r2SCAN+U run on Mn5V4O12 (space group No. 15) (remark: without LO-TO splitting) finished: highest optical phonon frequency at Γ = 661 cm-1
r2SCAN+U run on BaMn2O4 (space group No. 11) (remark: without LO-TO splitting) finished: highest optical phonon frequency at Γ = 635 cm-1